DFT results

At the r2SCAN+rVV10 level, the reaction Si-H* + HfCl4 → Si-HfCl3* + HCl (ligand exchange on a hydrogen-ended surface) on silicon (100)-(2×1) surface, dimer dangling bonds each saturated by one H (1.18 nm² surface cell) shows a zero-point correction to the activation barrier (from the adsorbed state) of -0.06 eV, a zero-point correction to the transition-state energy (relative to the separated reactants) of -0.05 eV, a zero-point correction to the adsorption energy before reaction of 0.01 eV and a zero-point correction to the reaction energy (from the separated reactants to the separated products) of -0.04 eV.
At the r2SCAN+rVV10 level, the reaction O-Sn(NMe2)3* + H → O-Sn(NMe2)2* + HNMe2 (ligand's removal by a hydrogen atom; following O-H* + Sn(NMe2)4 → O-Sn(NMe2)3* + HNMe2; the grafted Sn is bonded to one O of the surface) on hydroxylated (101) surface of α-cristobalite SiO2, 4.9 OH nm⁻², all single silanols (1.63 nm² surface cell) (remark: the surface has already gained unpaired spins) shows a zero-point correction to the activation barrier (from the adsorbed state) of -0.09 eV and a zero-point correction to the adsorption energy before reaction of 0.16 eV.